Simulation summary

At the r2SCAN+D3(BJ) level, an ultrathin sheet of HfNbS2Te2 [P2/m, No. 10] (number of layers: 1) shows a mean distance to the nearest neighbour of 2.609 Å, a height between the outermost atoms of 3.830 Å, a lattice constant a of 3.586 Å and a lattice constant b of 6.344 Å.